First-principles data

SrIrPd2Ga4 in R-3m / r²SCAN / volume: 18 Å³/atom
Mg2Rh5PdB2 in P4/mbm / r²SCAN / volume: 13 Å³/atom
Ir3Zn in I4/mmm / r²SCAN / volume: 14 Å³/atom
MgZr6Rh5 in Immm / r²SCAN / volume: 18 Å³/atom